r2SCAN ΔSCF on r2SCAN+rVV10 geometries run on α-cristobalite SiO2(101) with 4.9 single silanols per nm², surface O atom (bonded to Si, and to Al of the adsorbate; 0.3 Å below the adsorbate-free surface's top heavy atom) beside the adsorbed product of the step O-AlMe(OiPr)* + H → O-Al(OiPr)* + CH4 (earlier: AlMe2(OiPr) monomer binds at O-H and loses Me as CH4), coverage 0.61 per nm² (remark: its lab check passed, but had no case like this; the product may have lower forms) finished: O 1s BE (vs. E_vac of the adsorbate-free surface, one-point calibration to experiment) = 536.77 eV, binding energy offset of the oxygen 1s photoemission peak from the substrate's own peak = -1.20 eV, initial-state component of the O 1s binding energy shift with respect to the substrate line = -0.96 eV, final-state contribution to the O 1s core-level shift relative to the substrate peak = -0.24 eV
PBEsol ΔSCF on r2SCAN+rVV10 geometries run on hydroxylated monoclinic HfO2(-111), with 2.3 terminal OH and 2.3 bridging OH per nm², surface O atom (bonded to 3 Hf, and to Mo of the adsorbate; 1.2 Å below the adsorbate-free surface's top heavy atom) beside the adsorbed product of the step O-MoF5* + H2O → O-MoF4(OH)* + HF (earlier: MoF6 binds at O-H and loses F as HF), coverage 0.76 per nm² (remark: its lab check passed, but had no case like this; the product may have lower forms) finished: O 1s BE (vs. E_vac of the adsorbate-free surface, one-point calibration to experiment) = 536.10 eV, binding energy offset of the oxygen 1s photoemission peak from the substrate's own peak = 0.75 eV
HSE06 ΔSCF on r2SCAN+rVV10 geometries run on clean (0001)-oriented α-Al2O3 surface, surface O atom (bonded to 3 Al, and to Zn of the adsorbate; 0.2 Å below the adsorbate-free surface's top heavy atom) beside intact adsorbed ZnEt2, adsorption density 0.73 nm⁻² (remark: its lab check passed, but had no case like this; at best metastable, as a reacted form is lower) finished: O 1s BE (vs. E_vac of the adsorbate-free surface, one-point calibration to experiment) = 535.84 eV, binding energy offset of the oxygen 1s photoemission peak from the substrate's own peak = 0.60 eV